Simulation summary

a rearranged form of bare monoclinic HfO2(001), after replacing 0.9 O per nm² by 2 F each, 1.05 nm² cell
functional: HSE06//r²SCAN+rVV10
remark: a rebuilt layer, which a real surface needn't reach
shift of the vacuum level from the unmodified surface (against the potential deep in the slab): -0.08 eV